Compound	Space group	Functional	Volume [Å³ per atom]
Pu₃K₄RbO₁₂	Im3̄m	DFT-r2SCAN	16.7
Mn2AuBr8	C2/m	r²SCAN+U+rVV10	30.0
In₃NaRb₂Br₆	C2/m	r²SCAN+rVV10	35.2
V₂BC	Cmcm	DFT-r2SCAN	9.1
FeSc₃Si₃	C2/m	DFT-r2SCAN	16.9
Eu₄B₄O₁₁F₂	C2/c	DFT-r2SCAN	10.5
Rb2GeCl2F4	C2/m	DFT-r2SCAN	20.7
CuPd₁₅Fe₄	P4/mmm	DFT-r2SCAN	14.3
Li4FeSbTe2O12	P1	r²SCAN+U	10.1
Ta2Nb6V	P-1	DFT-r2SCAN	17.6
PdWHf₂	P4/mmm	DFT-r2SCAN	18.1
ZnV₅	Cmmm	DFT-r2SCAN	13.3